First-principles data

| formula | space group | functional | remark | result |
|---|---|---|---|---|
| HfRuCoNi intermetallic | F-43m, No. 216 | r2SCAN | doubtful: it includes the strain energy of another functional's geometry | energy of formation -0.20 eV per atom |
| CrH2 (chromium hydride) | Fm-3m, No. 225 | SevenNet-l3i5 (machine-learned potential) | not the ground state | shear modulus (Hill average) 69.34 GPa; Young's modulus (Hill average) 187.8 GPa; elastic constant C11 315.9 GPa; elastic constant C12 164.6 GPa; elastic constant C44 65.43 GPa; Poisson's ratio (Hill average) 0.354 |